First-principles data

Q: What does PBEsol give for wurtzite AlN co-doped with Zn (6.25% of cation sites) and Mo (2.08% of cation sites) (0 GPa, Al44Zn3MoN48 quasirandom supercell, single configuration)?
A: The longitudinal sound speed along c at open circuit is 9.98 km/s.

Task: estimate the ωB97M-V//ωB97X-D3(BJ) result for dissociative electron attachment to gas-phase GeCl3(OCH2CF3) forming OCH2CF3⁻ and GeCl3 (remark: not checked against measurements).
Answer: thermochemical threshold energy at 0 K 1.15 eV

Task: estimate the HSE06 result for calcium incorporated on the indium sublattice in c-indium sesquioxide (charge +1, spin 1, on the In site with 6 O at a mean 2.18 Å, about Ci symmetry, nucleus: In with 6 O at 2.11 to 2.24 Å, 2.23 Å from the atom with the most spin, mean of 2 alike) (remark: a lower, rearranged state exists; the isotropic part lacks core polarization).
Answer: principal ¹¹⁵In hyperfine value (smallest in size) -32.8 MHz, principal ¹¹⁵In hyperfine value (middle in size) -33.8 MHz and principal ¹¹⁵In hyperfine value (largest in size) -37.4 MHz

Q: What does r²SCAN give for Pca2₁ ZrO2 with 12.5% Te on the cation sites (0 GPa, Zr28Te4O64 quasirandom supercell, single configuration)?
A: The mean static permittivity (at fixed strain) is 30.3, the static permittivity along the long axis a (at fixed strain) is 32.1, the static permittivity along b (at fixed strain) is 31.0 and the static permittivity along the polar axis c (at fixed strain) is 27.9.

Task: estimate the r²SCAN result for slip by 1/2[1-10] on the (111) plane in aluminium arsenide in #216 (shuffle set, 3% tensile strain normal to the slip plane, including work against the constant normal stress).
Answer: slip vector length 4.016 Å

Task: estimate the optB88-vdW//rev-vdW-DF2 result for F–H bond scission in adsorbed HF on Ir(211) with a F precoverage of 14.6 × 10^14 cm⁻² (1.09 nm² of surface per periodic cell) (remark: the same calculation in rev-vdW-DF2 missed its lab check on clean surfaces' barriers; the layer rearranges into a higher form than its reference, and a lower one may exist; the layer has a lower arrangement that the search missed; only an estimate, as no saddle converged).
Answer: reverse activation barrier from the separately adsorbed products 0.46 eV

Task: estimate the HSE06 ΔSCF on r2SCAN+rVV10 geometries result for a C atom (in C5HF6O2, which has no bond to the surface; bonded to H and 2 C) of reacted hexafluoroacetylacetone (enol) (split into C5HF6O2 (with no bond to the surface) and H (on N)) on AlN(0001) with NH3 adsorbed on a quarter of the first-layer Al atoms and NH2 on all the others (adsorbed at an areal density of 1.00/nm²) (remark: not checked against measurements; the slab has an unscreened polarization field; other products may be lower).
Answer: core-level C 1s binding-energy shift (relative to C bonded to H and 2 C in gaseous Hhfac) -3.73 eV

Q: What does ωB97X-D3(BJ) give for the gas-phase ligand exchange Cu(acac)2 + BH3 → CuH(acac) + BH2OC(CH3)(CHC(CH3)(O)) (acac: acetylacetonate)?
A: The Cu-H distance (new bond in the first product) is 1.50 Å, the Cu-H Mayer bond order (new bond in the first product) is 0.94, the Hirshfeld charge on the Cu in the first product is 0.52 e, the B-O distance (new bond in the second product) is 1.53 Å, the B-O Mayer bond order (new bond in the second product) is 1.58 and the Hirshfeld charge on the B in the second product is 0.06 e.

Task: estimate the rev-vdW-DF2 result for TiCl4 adsorbed on Si-terminated C54-TiSi2(111) precovered with 10.3 Cl per nm² (1.36 nm² cell) (remark: this method missed its lab check on clean surfaces; the surface itself rearranges; the layer rearranges into a lower form than its reference; it may split as it lands; may include a further rebuilding of the surface).
Answer: adsorption energy (negative if bound) -0.44 eV

Task: estimate the rev-vdW-DF2//r2SCAN+rVV10 result for the reaction [C4H9O3P]H* + MoOCl4 → [C4H9O3P]MoOCl3* + HCl at a full inhibitor layer of butylphosphonic acid (bound by BuPO3H2 + OH* → PC4H10O3* + H2O; 5.4 per nm²), less one molecule per cell, on a-Al2O3 with a surface OH coverage of 7.2 per nm² (cell footprint 1.11 nm²) (remark: not checked against measurements; a chelated product may be lower; one patch of a glass that a learned potential made; the reference layer relaxed to a lower form; the slab has a lower form).
Answer: reaction energy (from the separated reactants to the adsorbed products) -0.44 eV and reaction energy (from the separated reactants to the separated products) -0.30 eV

Task: estimate the r²SCAN result for Mn at the Σ7 (111) twist grain boundary in fcc Cu (substituting on the most compressed Cu site, one solute atom per 1.16 nm²) (remark: this method missed its lab check).
Answer: segregation energy from a substitutional site in bulk Cu (negative if bound) 0.02 eV

Task: estimate the r²SCAN result for S migration by the vacancy mechanism in monoclinic ZrO2 in P21/c (path: the lowest for long-range travel within one plane, on O's site, paired with a vacancy of O, charge +2) (remark: a rival form or path lies close; not checked against measurements).
Answer: migration barrier at a hydrostatic volume change of -1.5% 2.393 eV, migration barrier at a hydrostatic volume change of +1.5% 2.288 eV, migration barrier at -2% biaxial strain in the (001) plane 2.303 eV, migration barrier at +2% biaxial strain in the (001) plane 2.336 eV, migration barrier at -1% strain under uniaxial stress along [100] 2.307 eV and migration barrier at +1% strain under uniaxial stress along [100] 2.395 eV